Sc2Ba3O5Se in P4/mmm, 600 K / DFT (r2SCAN) / κL along a 2.4 W m-1 K-1 / phonon thermal conductivity along b 2.4 W m-1 K-1 / κL along c 0.94 W m-1 K-1
RhGdSr3O6 in R-3c, 300 K / DFT (r2SCAN) / κL along a 4.0 W m-1 K-1 / phonon thermal conductivity along b 4.0 W m-1 K-1 / κL along c 6.9 W m-1 K-1
NiBaC2 in Amm2, 300 K / DFT (r2SCAN) / κL along a 9.2 W m-1 K-1 / phonon thermal conductivity along b 13 W m-1 K-1 / κL along c 13 W m-1 K-1
YScS3 in Pnma, at 600 K / DFT (r2SCAN) / κL along a 0.82 W m-1 K-1 / phonon thermal conductivity along b 2.1 W m-1 K-1 / κL along c 1.1 W m-1 K-1
monoclinic potassium gadolinium tungstate, 600 K / DFT (r2SCAN) / lattice thermal conductivity κL 1.5 W m-1 K-1 / κ_lat without phonon-isotope scattering 1.5 W m-1 K-1 / phonon thermal conductivity κph in grains of size 100 nm 1.4 W m-1 K-1 / phonon thermal diffusivity 0.53 mm²/s / isochoric heat capacity per unit volume 2.83 MJ/(m³ K) / specific-heat-weighted anharmonic phonon linewidth in percent of frequency 4.3
Fe6O7F5 in C2, at 300 K / r2SCAN+U / κL along a 5.4 W m-1 K-1 / phonon thermal conductivity along b 7.5 W m-1 K-1 / κL along c 4.2 W m-1 K-1
RhBO3 in R-3c, at 300 K / DFT (r2SCAN) / κL along a 66 W m-1 K-1 / phonon thermal conductivity along b 66 W m-1 K-1 / κL along c 58 W m-1 K-1
BaCa5Te6 in C2/m, at 600 K / r2SCAN+rVV10 / lattice thermal conductivity κL 2.1 W m-1 K-1 / κ_lat without phonon-isotope scattering 2.1 W m-1 K-1 / phonon thermal conductivity κph in grains of size 100 nm 1.5 W m-1 K-1 / phonon thermal diffusivity 1.7 mm²/s / isochoric heat capacity per unit volume 1.22 MJ/(m³ K) / specific-heat-weighted anharmonic phonon linewidth in percent of frequency 4.1